Simulation summary

1. HfC, (001) film, about 12 Å thick, with Ti for the outermost Hf: GGA-PBE N(E) within ~0.2 eV of E_F 0.171 states/eV per atom
2. Mo2Fe (Fmmm), (001) surface, 19.3 Å film: GGA-PBE N(E) within ~0.2 eV of E_F 0.835 states/eV per atom, DOS spin polarization near E_F 3.70 %, largest local magnetic moment (spin contribution) 2.366 μ_B
3. Au3Cd2 (C2/m, No. 12), (001) surface plane, 4.7 Å slab: revPBE (remark: doubtful) N(E) within ~0.2 eV of E_F 0.248 states/eV per atom
4. PdNiSi4 (R-3m), (11-20) surface, 5.9 Å film: GGA-PBEsol N(E) within ~0.2 eV of E_F 0.483 states/eV per atom
5. Cr, (111) film, about 7 Å thick, with V for the outermost Cr: GGA-PBEsol N(E) within ~0.2 eV of E_F 1.066 states/eV per atom
6. C54 titanium disilicide, (100) surface plane, 3.6 Å slab: WC N(E) within ~0.2 eV of E_F 0.630 states/eV per atom
7. LiAg2Cd (P4/mmm), (110) surface, 9.1 Å film: GGA-PBEsol N(E) within ~0.2 eV of E_F 0.388 states/eV per atom
8. α′-Ag3In (Pm-3m, No. 221), (111) surface plane, 12.2 Å slab: PW91 N(E) within ~0.2 eV of E_F 0.366 states/eV per atom
9. PtPdSi (C2/m, No. 12): r²SCAN N(E) within ~0.2 eV of E_F 0.296 states/eV per atom
10. hcp iridium, (11-20) surface plane, 6.9 Å slab: LDA N(E) within ~0.2 eV of E_F 1.676 states/eV per atom
11. alpha-zirconium (P63/mmc, No. 194): GGA-PBEsol N(E) within ~0.2 eV of E_F 1.012 states/eV per atom
12. aurostibite (gold diantimonide), (001) surface plane, 10.0 Å slab: GGA-PBEsol N(E) within ~0.2 eV of E_F 0.368 states/eV per atom
13. TaNbN (P3m1, No. 156), (11-20) surface plane, 7.7 Å slab: AM05 N(E) within ~0.2 eV of E_F 0.596 states/eV per atom
14. CrCo (P4/mmm, No. 123), (110) surface plane, 6.9 Å slab: GGA-PBEsol (remark: doubtful) N(E) within ~0.2 eV of E_F 1.464 states/eV per atom
15. NbMo (Cmmm, No. 65): WC N(E) within ~0.2 eV of E_F 0.639 states/eV per atom, avg. Fermi velocity v_F 7.498 10⁵ m/s
16. Ta2BP (R-3m, No. 166), (11-20) surface plane, 10.0 Å slab: r²SCAN N(E) within ~0.2 eV of E_F 0.309 states/eV per atom